DFT results

low-density a-InGaZnO$_4$ model with ρ = 4.75 g·cm⁻³, Zn atom (bonded to 3 O; to 4 O without the defect; 2.41 Å from the defect) at an O vacancy (charge 0; the missing O was bonded to 1 In, 1 Ga and 1 Zn; nearest metals In at 1.7 Å, Ga at 1.7 Å, Zn at 2.4 Å, Ga at 3.0 Å and Zn at 3.7 Å) | HSE06 on r2SCAN geometries (remark: such values missed their lab check; a learned potential made the glass) | ⁶⁷Zn quadrupolar coupling constant C_Q: 48.8 MHz
amorphous In-Ga-Zn oxide (In:Ga:Zn = 1:1:4), Zn atom (bonded to 4 O; 2.62 Å from the defect) at interstitial H (charge -1; as H on metal; nearest metals Zn at 1.7 Å, Zn at 1.8 Å, Zn at 2.4 Å, Zn at 2.6 Å and Zn at 2.6 Å) | r2SCAN meta-GGA (remark: such values missed their lab check; a learned potential made the glass; usually not the lowest form at this charge) | ⁶⁷Zn quadrupolar coupling constant C_Q: 13.2 MHz | quadrupolar asymmetry parameter η$_Q$: 0.47